Calculated properties

GeI3 [R-3] by rev-vdW-DF2 -> ρ 4.49 g/cm³, energy relative to competing phases 33 meV/atom
LaIr2B2 [Fddd] by PBE -> ρ 11.70 g/cm³, energy relative to competing phases -50 meV/atom, cohesion energy 7.03 eV atom⁻¹, density of states at the Fermi level 0.44 per eV per atom
CrNbN [P4/nmm] by r²SCAN -> ρ 7.78 g/cm³, energy relative to competing phases 65 meV/atom, cohesion energy 5.73 eV atom⁻¹, density of states at the Fermi level 0.41 per eV per atom
Cr3AlB4 [Pmmm] by PBE -> ρ 5.39 g/cm³, energy relative to competing phases 3 meV/atom, cohesion energy 5.55 eV atom⁻¹, density of states at the Fermi level 0.52 per eV per atom
CaY2Ir6 [I4_1/amd] by PBE -> ρ 13.94 g/cm³, energy relative to competing phases -5 meV/atom, cohesion energy 6.73 eV atom⁻¹, density of states at the Fermi level 0.85 per eV per atom
MgCl2·H2O [Pnma] by r2SCAN+rVV10 -> ρ 2.10 g/cm³, energy relative to competing phases -7 meV/atom, cohesion energy 3.69 eV atom⁻¹
Ca2EuPt3P3 [P-62m] by r2SCAN+rVV10 -> ρ 8.44 g/cm³, energy relative to competing phases 23 meV/atom, cohesion energy 5.25 eV atom⁻¹, density of states at the Fermi level 0.59 per eV per atom
Fe3CrO6 [C2] by r2SCAN+U -> ρ 4.77 g/cm³, energy relative to competing phases 91 meV/atom